DFT results

| Compound | Space group | Method | E_mix (ref. PbAl2O4 and SnAl2O4, both Ama2) [meV/atom] |
|---|---|---|---|
| SnPbAl4O8 | Pm | GGA-PBEsol | -1.532 |